First-principles data

diamond cubic Si [Fd-3m], Ge on Si's site next to a vacancy of Si, charge +1, spin 1/2, about Cs symmetry, nucleus: Si with 4 Si at 2.36 Å, 5.92 Å from the atom with the most spin, mean of 2 alike / DFT-HSE06 (remark: sensitive to the k-mesh; the isotropic part lacks core polarization) / isotropic ²⁹Si hyperfine coupling a -11.1 MHz / axial ²⁹Si hyperfine coupling b (A∥ = a + 2b) -1.85 MHz
alpha-quartz SiO2 [P3221], C on O's site next to interstitial Cu, charge 0, spin 1/2, about C1 symmetry, nucleus: Si with 3 O at 1.63 to 1.65 Å and 1 C at 1.76 Å, 1.76 Å from the atom with the most spin, mean of 2 alike / PBEsol on HSE06 geometries (remark: the isotropic part lacks core polarization) / isotropic ²⁹Si hyperfine coupling a 28.5 MHz / axial ²⁹Si hyperfine coupling b (A∥ = a + 2b) -2.57 MHz